Computed values

When Ni5Pt (Amm2, #38) is calculated with r2SCAN, the principal component of the electric field gradient at the platinum site is -10.6 ×10²¹ V/m² and the Pt-site field-gradient asymmetry parameter is 0.21.

We ran r2SCAN on SrIrCuGe2 (I-4m2, #119) and found that its principal component of the electric field gradient at the iridium site is -11.9 ×10²¹ V/m² and its Ir-site field-gradient asymmetry parameter is 0.00.

We ran r2SCAN+rVV10 on Ba2SrZn2Ga2 (R-3m) and found that its principal component of the electric field gradient at the gallium site is 5.64 ×10²¹ V/m², its Ga-site field-gradient asymmetry parameter is 0.00, its Ga NQCC (absolute value) is 23.3 MHz and its highest NQR transition frequency for Ga is 11.7 MHz.

When AuV2O6 (P-1) is calculated with r2SCAN+U, the principal component of the electric field gradient at the gold site is 8.17 ×10²¹ V/m², the Au-site field-gradient asymmetry parameter is 0.59, the Au NQCC (absolute value) is 108 MHz and the highest NQR transition frequency for Au is 57.0 MHz.

When Cr2RhPt (I-4m2, #119) is calculated with r2SCAN, the principal component of the electric field gradient at the platinum site is -7.77 ×10²¹ V/m² and the Pt-site field-gradient asymmetry parameter is 0.11.

When Sc5Ir2 (C2/c) is calculated with r2SCAN, the principal component of the electric field gradient at the iridium site is 21.4 ×10²¹ V/m², the Ir-site field-gradient asymmetry parameter is 0.66, the Ir NQCC (absolute value) is 422 MHz and the highest NQR transition frequency for Ir is 226 MHz.

When LaAu2Si (Cmcm) is calculated with r2SCAN, the principal component of the electric field gradient at the gold site is -12.7 ×10²¹ V/m² and the Au-site field-gradient asymmetry parameter is 0.51.

When Y2RhIrAl (Imm2, #44) is calculated with r2SCAN, the principal component of the electric field gradient at the iridium site is -35.6 ×10²¹ V/m² and the Ir-site field-gradient asymmetry parameter is 0.70.

We ran r2SCAN on Ca2RuIrSi2 (P-4m2, #115) and found that its principal component of the electric field gradient at the ruthenium site is 5.48 ×10²¹ V/m².

We ran r2SCAN on TiPt5Si (P4/mmm, #123) and found that its principal component of the electric field gradient at the silicon site is 0.85 ×10²¹ V/m².

When KHgPdF6 (C2) is calculated with r2SCAN, the principal component of the electric field gradient at the mercury site is 19.9 ×10²¹ V/m² and the Hg-site field-gradient asymmetry parameter is 0.32.

When AgCuHgSnS4 (I-4, #82) is calculated with r2SCAN, the principal component of the electric field gradient at the mercury site is 8.18 ×10²¹ V/m², the Hg-site field-gradient asymmetry parameter is 0.00, the Hg NQCC (absolute value) is 76.5 MHz and the highest NQR transition frequency for Hg is 38.3 MHz.

When Fe3RhIr3 (P63/m, #176) is calculated with r2SCAN, the principal component of the electric field gradient at the rhodium site is 0.85 ×10²¹ V/m², the principal component of the electric field gradient at the iridium site is 1.92 ×10²¹ V/m² and the Ir-site field-gradient asymmetry parameter is 0.53.

We ran r2SCAN on Ba6PtAu2O (P21/c, #14) and found that its principal component of the electric field gradient at the gold site is 9.40 ×10²¹ V/m², its Au-site field-gradient asymmetry parameter is 0.35, its Au NQCC (absolute value) is 124 MHz and its highest NQR transition frequency for Au is 63.4 MHz.

When V6Rh5Pt (Immm, #71) is calculated with r2SCAN, the principal component of the electric field gradient at the platinum site is 6.63 ×10²¹ V/m² and the Pt-site field-gradient asymmetry parameter is 0.17.

When Pd8AuGa2 (C2/m, #12) is calculated with r2SCAN, the principal component of the electric field gradient at the gold site is -4.41 ×10²¹ V/m², the Au-site field-gradient asymmetry parameter is 0.69, the Au NQCC (absolute value) is 58.4 MHz and the highest NQR transition frequency for Au is 31.4 MHz.

We ran r2SCAN on Y3IrIn5 (P-62m, #189) and found that its principal component of the electric field gradient at the iridium site is -0.50 ×10²¹ V/m², its Ir-site field-gradient asymmetry parameter is 0.00, its Ir NQCC (absolute value) is 9.87 MHz and its highest NQR transition frequency for Ir is 4.93 MHz.

We ran r2SCAN+U on double perovskite Ca2FeIrO6 and found that its principal component of the electric field gradient at the iridium site is 19.4 ×10²¹ V/m², its Ir-site field-gradient asymmetry parameter is 0.30, its Ir NQCC (absolute value) is 383 MHz and its highest NQR transition frequency for Ir is 194 MHz.

We ran r2SCAN+rVV10 on AuPaI6 (P-1) and found that its principal component of the electric field gradient at the gold site is -32.9 ×10²¹ V/m², its Au-site field-gradient asymmetry parameter is 0.23, its Au NQCC (absolute value) is 435 MHz and its highest NQR transition frequency for Au is 219 MHz.

We ran r2SCAN on Ti5Au2Al (I4/mmm) and found that its principal component of the electric field gradient at the gold site is -19.6 ×10²¹ V/m², its Au-site field-gradient asymmetry parameter is 0.00, its Au NQCC (absolute value) is 259 MHz and its highest NQR transition frequency for Au is 130 MHz.

When La8NiAu2 (C2/m) is calculated with r2SCAN, the principal component of the electric field gradient at the gold site is 20.3 ×10²¹ V/m² and the Au-site field-gradient asymmetry parameter is 0.36.

When MgHgZn2Se4 (I-42m) is calculated with r2SCAN+rVV10, the principal component of the electric field gradient at the mercury site is -4.49 ×10²¹ V/m² and the Hg-site field-gradient asymmetry parameter is 0.00.

When Y3Au2Zn9 (Immm, #71) is calculated with r2SCAN, the principal component of the electric field gradient at the gold site is -15.1 ×10²¹ V/m², the Au-site field-gradient asymmetry parameter is 0.97, the Au NQCC (absolute value) is 200 MHz and the highest NQR transition frequency for Au is 115 MHz.

We ran r2SCAN+rVV10 on Mg2AuInSe4 (I-42m, #121) and found that its principal component of the electric field gradient at the gold site is 2.68 ×10²¹ V/m² and its Au-site field-gradient asymmetry parameter is 0.00.